Compound & Space group & Case & Theory & Remark & Result \\
\hline
disilicon dinitride oxide (Si2N2O) & #36 & bismuth incorporated on the silicon sublattice, spin-polarized, total moment 1 μB at charge state -2 and 0 μB at charge state -3, not the lowest-energy structure but a metastable one at charge state -2 & r2SCAN & it has rearranged away from the named sites; one charge is never the lowest (negative U); the same atoms are lower as another defect; such energies were too low in their lab check & vertical absorption energy for exciting an electron from the defect at charge -3 to the conduction band 2.00 eV; vertical photoluminescence energy for hole capture at charge -3 3.63 eV \\
β-Ga2O3 & C2/m & N on O's site next to a vacancy of Ga, on the Ga site with 4 O neighbours at a mean 1.84 Å and the O site with 3 Ga neighbours at a mean 1.87 Å, net spin 1 μB at charge -1 and 0 μB at charge -2, in a metastable form at charge -2 & DD-r²SCAN & one charge is never the lowest (negative U); such values missed their lab check & vertical absorption energy for exciting an electron from the defect at charge -2 to the conduction band 2.76 eV \\
4H-silicon carbide & - & interstitial oxygen atom next to a carbon interstitial, spin-polarized, total moment 1 μB at charge state -1 and 0 μB at charge state -2 & HSE06 & such energies were too low in their lab check & vertical absorption energy for exciting an electron from the defect at charge -2 to the conduction band 1.04 eV; vertical photoluminescence energy for hole capture at charge -2 2.11 eV \\
zinc-blende Si0.5Ge0.5 & - & vacant silicon site next to phosphorus incorporated on the germanium sublattice, atomically ordered alloy, net magnetization 2 μB/cell (q = -1), 1 μB/cell (q = -2) & HISS & the spin is unsure; such values missed their lab check & vertical absorption energy for exciting an electron from the defect at charge -2 to the conduction band 0.39 eV; vertical photoluminescence energy for hole capture at charge -2 0.96 eV; vertical photoionization energy for hole emission from charge state -1 1.32 eV \\
wurtzite zinc oxide & - & carbon incorporated on the oxygen sublattice, spin-polarized, total moment 2 μB at charge state 0 and 1 μB at charge state -1 & HSE06 & such energies were too low in their lab check & vertical absorption energy for exciting an electron from the defect at charge -1 to the conduction band 1.07 eV; vertical photoluminescence energy for hole capture at charge -1 1.47 eV \\
ordered Hf0.5Zr0.5O2 & #7 & iron incorporated on the hafnium sublattice, spin-polarized, total moment 6 μB at charge state 0 and 5 μB at charge state -1 & HSE06 & the same atoms are lower as another defect; the spin is unsure; the host also self-traps holes; such energies were too low in their lab check & vertical photoionization energy for hole emission from charge state 0 2.17 eV \\
tetragonal rutile tin dioxide & - & nitrogen incorporated on the oxygen sublattice, spin-polarized, total moment 1 μB at charge state 0 and 0 μB at charge state -1 & HISS & such values missed their lab check & vertical absorption energy for exciting an electron from the defect at charge -1 to the conduction band 1.91 eV; vertical photoluminescence energy for hole capture at charge -1 2.14 eV \\
α-Al2O3 & R-3c & Sc on Al's site, net spin 0 μB at charge 0 and 1 μB at charge -1 & r2SCAN & such energies were too low in their lab check & vertical absorption energy for exciting an electron from the defect at charge -1 to the conduction band 1.37 eV; vertical photoluminescence energy for hole capture at charge -1 5.78 eV \\
wurtzite GaN & P63mc & P on N's site next to interstitial H, net spin 1 μB at charge 0 and 0 μB at charge -1, in a metastable form at charge -1 & r2SCAN & one charge is never the lowest (negative U); such energies were too low in their lab check & vertical absorption energy for exciting an electron from the defect at charge -1 to the conduction band 1.43 eV; vertical photoluminescence energy for hole capture at charge -1 0.93 eV \\
monoclinic zirconia & #14 & palladium incorporated on the zirconium sublattice, spin-polarized, total moment 1 μB at charge state -3 and 0 μB at charge state -4 & DD-r²SCAN & it has rearranged away from the named sites; a lower electronic state was found; such values missed their lab check & vertical absorption energy for exciting an electron from the defect at charge -4 to the conduction band 2.85 eV \\
hexagonal La2O3 & P-3m1 & Fe on La's site, net spin 4 μB at charge -1 and 3 μB at charge -2 & DD-r²SCAN & it has rearranged away from the named sites; such values missed their lab check & vertical absorption energy for exciting an electron from the defect at charge -2 to the conduction band 2.79 eV \\
alpha-quartz SiO2 & P3221 & C on Si's site next to interstitial H, net spin 1 μB at charge 0 and 0 μB at charge -1, in a metastable form at charge 0 & r2SCAN & one charge is never the lowest (negative U); such energies were too low in their lab check & vertical absorption energy for exciting an electron from the defect at charge -1 to the conduction band 4.98 eV; vertical photoluminescence energy for hole capture at charge -1 1.63 eV; vertical photoionization energy for hole emission from charge state 0 6.60 eV \\